## amorphous SiO2 with 4.1×10¹⁴ OH/cm², reaction O-H* + AlHMe2 → O-AlHMe* + CH4 (AlHMe2 = hydridodimethylaluminium) at a full inhibitor layer of (dimethylamino)trimethylsilane (bound by SiMe3(NMe2) + H* → SiC3H9* + C2H7N; 2.8 per nm²), 1.45 nm² surface unit cell, gas-phase pressure of 10 Pa
transition-state theory on ωB97M-V//r2SCAN+rVV10 results
remark: not checked against measurements; one patch of a glass that a learned potential made; the slab has a lower form; with estimated vibrations
log10 of net reaction events per site per second at 150 °C, disregarding competing reactions: -3.1
log10 of net reaction events per site per second at 250 °C, disregarding competing reactions: -2.9
log10 of net reaction events per site per second at 350 °C, disregarding competing reactions: -2.8

## TiN (100), bare, reaction [C5H7O2]* + Mo(cht)(CO)3 → [C5H7O2]Mo(cht)(CO)2* + CO (Mo(cht)(CO)3 = tricarbonyl(cycloheptatriene)molybdenum) at a full inhibitor layer of acetylacetone (enol) (bound by Hacac → C5H7O2* + ½ H2; 3.4 per nm²), 1.78 nm² surface unit cell, gas-phase pressure of 10 Pa
transition-state theory on optB88-vdW//r2SCAN+rVV10 results
remark: not checked against measurements; from a constrained structure, not a true saddle; its electronic state is in doubt; the final products' energy is unknown; with estimated vibrations
log10 of net reaction events per site per second at 150 °C, disregarding competing reactions: -58.0
log10 of net reaction events per site per second at 250 °C, disregarding competing reactions: -47.5
log10 of net reaction events per site per second at 350 °C, disregarding competing reactions: -40.4

## aminated m-HfO2(001) (3.8 μ-NH2 and 3.8 μ-OH per nm²), reaction O-H* + HfCl4 → O-HfCl3* + HCl at a full inhibitor layer of aniline (bound by aniline + NH2* → C6H6N* + NH3; 3.8 per nm²), 1.06 nm² surface unit cell, gas-phase pressure of 10 Pa
transition-state theory on rev-vdW-DF2//r2SCAN+rVV10 results
remark: not checked against measurements; from a constrained structure, not a true saddle; the slab has a lower form; the true top may be higher; with estimated vibrations
log10 of net reaction events per site per second at 150 °C, disregarding competing reactions: -20.5
log10 of net reaction events per site per second at 250 °C, disregarding competing reactions: -16.8
log10 of net reaction events per site per second at 350 °C, disregarding competing reactions: -14.2

## clean (111) facet of Cu, reaction Ru(tmm)(CO)3 → Ru(tmm)(CO)2* + CO* (Ru(tmm)(CO)3 = tricarbonyl(trimethylenemethane)ruthenium) at a full inhibitor layer of 1,2,4-triazole (bound by triazole → C2H2N3* + ½ H2; 5.4 per nm²), 1.48 nm² surface unit cell, gas-phase pressure of 10 Pa
transition-state theory on r2SCAN+rVV10 results
remark: not checked against measurements; a spectator ligand has slipped on or left its metal; the inhibitors move aside, over an unknown barrier; with estimated vibrations
log10 of net reaction events per site per second at 150 °C, disregarding competing reactions: -22.0
log10 of net reaction events per site per second at 250 °C, disregarding competing reactions: -18.0
log10 of net reaction events per site per second at 350 °C, disregarding competing reactions: -15.2

## (2×1) oxygen-covered Mo(110) surface (½ ML in threefold sites), reaction [C6H6N]* + MoO2Cl2 → Cl* + [C6H6N]MoO2Cl at a full inhibitor layer of aniline (bound by aniline → C6H6N* + ½ H2; 3.9 per nm²), 1.82 nm² surface unit cell, gas-phase pressure of 10 Pa
transition-state theory on rev-vdW-DF2//r2SCAN+rVV10 results
remark: not checked against measurements; from a constrained structure, not a true saddle; with estimated vibrations
log10 of net reaction events per site per second at 250 °C, disregarding competing reactions: -13.2
log10 of net reaction events per site per second at 400 °C, disregarding competing reactions: -10.6
log10 of net reaction events per site per second at 550 °C, disregarding competing reactions: -8.9

## bare W(110), reaction Hf(NMe2)4 → Hf(NMe2)3* + NMe2* (Hf(NMe2)4 = tetrakis(dimethylamido)hafnium) at a full inhibitor layer of phenylphosphonic acid (bound by PhPO3H2 → PC6H6O3* + ½ H2; 2.0 per nm²), 1.48 nm² cell, gas at 10 Pa
transition-state theory on optB88-vdW//r2SCAN+rVV10 results
remark: not checked against measurements; from a constrained structure, not a true saddle; other bonds change too; with estimated vibrations
log10 of net reaction events per site per second at 150 °C, disregarding competing reactions: -24.0
log10 of net reaction events per site per second at 250 °C, disregarding competing reactions: -20.8
log10 of net reaction events per site per second at 350 °C, disregarding competing reactions: -18.5

## H/4H-SiC(0001) (one H on every first-layer Si), reaction Ru(PhEt)(Et-chd) → Ru(PhEt)* + Et-chd (Ru(PhEt)(Et-chd) = (1-ethyl-1,4-cyclohexadiene)(ethylbenzene)ruthenium), 0.98 nm² surface unit cell, gas-phase pressure of 10 Pa
transition-state theory on optB88-vdW//r2SCAN+rVV10 results
remark: r2SCAN+rVV10 missed its lab check on sticking probabilities; a lower path may exist; a structure isn't fully relaxed; crowded by its periodic images; on the hexagonally stacked one of this polytype's two terraces; the saddle may be that of another motion
log10 of net reaction events per site per second at 150 °C, disregarding competing reactions: -9.5
log10 of net reaction events per site per second at 250 °C, disregarding competing reactions: -7.8
log10 of net reaction events per site per second at 350 °C, disregarding competing reactions: -6.5
log10 of net reaction events per site per second at 450 °C, disregarding competing reactions: -5.6

## hydroxylated wurtzite ZnO(0001), with 5.6 bridging OH per nm², reaction O-H* + Hf(NMe2)4 → O-Hf(NMe2)3* + HNMe2 (Hf(NMe2)4 = tetrakis(dimethylamido)hafnium) at a full inhibitor layer of (dimethylamino)trimethylsilane (bound by SiMe3(NMe2) + H* → SiC3H9* + C2H7N; 2.8 per nm²), 1.44 nm² cell, gas at 10 Pa
transition-state theory on HSE06-D3(BJ)//r2SCAN+rVV10 results
remark: not checked against measurements; the polar slab has an unscreened field; with estimated vibrations
log10 of net reaction events per site per second at 150 °C, disregarding competing reactions: -37.4
log10 of net reaction events per site per second at 250 °C, disregarding competing reactions: -31.7
log10 of net reaction events per site per second at 350 °C, disregarding competing reactions: -27.8

## amorphous TiO2 surface with 4.1 OH groups per nm² after tetrakis(dimethylamido)molybdenum reacts with O-H* to form O-Mo(NMe2)3* and release dimethylamine, reaction Mo(NMe2)3* + H2 → MoH(NMe2)2* + HNMe2, 1.46 nm² surface unit cell, gas-phase pressure of 10 Pa
transition-state theory on optB88-vdW//r2SCAN+rVV10 results
remark: not checked against measurements; a lower path may exist; its electronic state is in doubt; one patch of a glass that a learned potential made; the precursor's own reaction is doubtful; the product can fall back, so it assumes a further step that takes 1 s
log10 of net reaction events per site per second at 150 °C, disregarding competing reactions: -13.4
log10 of net reaction events per site per second at 250 °C, disregarding competing reactions: -10.2
log10 of net reaction events per site per second at 350 °C, disregarding competing reactions: -7.5
log10 of net reaction events per site per second at 450 °C, disregarding competing reactions: -5.6

## amorphous Al2O3 with 7.2×10¹⁴ OH/cm², reaction O-H* + WOCl4 → O-WOCl3* + HCl at a full inhibitor layer of aniline (bound by aniline + OH* → C6H6N* + H2O; 4.5 per nm²), less one molecule per cell,, 1.11 nm² surface unit cell, gas-phase pressure of 10 Pa
transition-state theory on r2SCAN+rVV10 results
remark: not checked against measurements; from a constrained structure, not a true saddle; one patch of a glass that a learned potential made; the slab has a lower form; the true top may be higher; with estimated vibrations
log10 of net reaction events per site per second at 250 °C, disregarding competing reactions: -13.4
log10 of net reaction events per site per second at 400 °C, disregarding competing reactions: -10.6
log10 of net reaction events per site per second at 550 °C, disregarding competing reactions: -8.8

## clean C54-TiSi2(001) surface, reaction MoCl5 → MoCl4* + Cl* at a full inhibitor layer of bis(dimethylamino)dimethylsilane (bound by SiMe2(NMe2)2 → SiC4H12N* + C2H6N*; 1.3 per nm²), less one molecule per cell,, 1.57 nm² surface unit cell, gas-phase pressure of 10 Pa
transition-state theory on r2SCAN+rVV10 results
remark: not checked against measurements; its electronic state is in doubt; the product can fall back, so it assumes a further step that takes 1 s; the slab has a lower form; with estimated vibrations
log10 of net reaction events per site per second at 250 °C, disregarding competing reactions: 2.8
log10 of net reaction events per site per second at 400 °C, disregarding competing reactions: 2.6
log10 of net reaction events per site per second at 550 °C, disregarding competing reactions: 2.5

## dimerized Si(100)-(2×1) slab bearing one NH2 per dimer along one side of the row and one H per dimer along the other, reaction Si-H* + RuO4 → Si-(RuO4·H)*, 1.18 nm² surface unit cell, gas-phase pressure of 10 Pa
transition-state theory on optB88-vdW//r2SCAN+rVV10 results
remark: r2SCAN+rVV10 missed its lab check on sticking probabilities; a lower path may exist; a lower, reacted state exists; an electron probably moves on adsorption
log10 of net reaction events per site per second at 150 °C, disregarding competing reactions: 4.3
log10 of net reaction events per site per second at 250 °C, disregarding competing reactions: 4.3
log10 of net reaction events per site per second at 350 °C, disregarding competing reactions: 4.2
log10 of net reaction events per site per second at 450 °C, disregarding competing reactions: 4.2

## clean (0001) facet of Ru, reaction [C5H14NSi]* + RuCpEt(CO)2 → Et* + [C5H14NSi]Ru(C5H5)(CO)2* (RuCpEt(CO)2 = dicarbonyl(cyclopentadienyl)(ethyl)ruthenium) at a full inhibitor layer of (dimethylamino)trimethylsilane (bound by SiMe3(NMe2) → SiC5H14N* + ½ H2; 1.9 per nm²), 1.57 nm² surface unit cell, gas-phase pressure of 10 Pa
transition-state theory on rev-vdW-DF2//r2SCAN+rVV10 results
remark: not checked against measurements; from a constrained structure, not a true saddle; the final products' energy is unknown; with estimated vibrations
log10 of net reaction events per site per second at 150 °C, disregarding competing reactions: -38.1
log10 of net reaction events per site per second at 250 °C, disregarding competing reactions: -31.4
log10 of net reaction events per site per second at 350 °C, disregarding competing reactions: -26.8

## hydroxylated ZrO2(-111) in the monoclinic phase, with 4.5 bridging OH/nm², reaction [C5H7O2]* + Zr(NMe2)4 → NMe2* + [C5H7O2]Zr(NMe2)3* (Zr(NMe2)4 = tetrakis(dimethylamido)zirconium) at a full inhibitor layer of acetylacetone (enol) (bound by Hacac + OH* → C5H7O2* + H2O; 3.0 per nm²), 1.33 nm² surface unit cell, gas-phase pressure of 10 Pa
transition-state theory on HSE06-D3(BJ)//r2SCAN+rVV10 results
remark: not checked against measurements; a higher saddle may lie on the way; an unconfirmed saddle; other bonds change too; the product can fall back, so it assumes a further step that takes 1 s; with estimated vibrations
log10 of net reaction events per site per second at 150 °C, disregarding competing reactions: -42.9
log10 of net reaction events per site per second at 250 °C, disregarding competing reactions: -38.7
log10 of net reaction events per site per second at 350 °C, disregarding competing reactions: -35.9

## clean (0001) facet of Co, reaction Ru(tmm)(CO)3 → C7H5O3Ru* + H* (by C-H scission; Ru(tmm)(CO)3 = tricarbonyl(trimethylenemethane)ruthenium) at a full inhibitor layer of butylphosphonic acid (bound by BuPO3H2 → PC4H10O3* + ½ H2; 5.4 per nm²), less one molecule per cell,, 1.47 nm² surface unit cell, gas-phase pressure of 10 Pa
transition-state theory on r2SCAN+rVV10 results
remark: not checked against measurements; an unconfirmed saddle; assumes that the H is carried off; the inhibitors move aside, over an unknown barrier; the top may be a constrained point on the way into the layer; with estimated vibrations
log10 of net reaction events per site per second at 150 °C, disregarding competing reactions: -20.4
log10 of net reaction events per site per second at 250 °C, disregarding competing reactions: -16.8
log10 of net reaction events per site per second at 350 °C, disregarding competing reactions: -14.3